Computed values

* cubic Nb3Al [Fm-3m, cubic]: PET-MAD-S 1.6 (machine-learned potential) Voigt–Reuss–Hill shear modulus 23.22 GPa, E_VRH 66.05 GPa, single-crystal elastic constant C11 152.1 GPa, single-crystal elastic constant C12 136.0 GPa, single-crystal elastic constant C44 45.60 GPa, polycrystalline Poisson's ratio ν (Hill average) 0.422
* tetragonal Na2K2OI2 [I4/mmm, tetragonal]: PBEsol Voigt–Reuss–Hill shear modulus 7.97 GPa, E_VRH 20.78 GPa, single-crystal elastic constant C11 33.80 GPa, single-crystal elastic constant C12 2.67 GPa, single-crystal elastic constant C13 11.66 GPa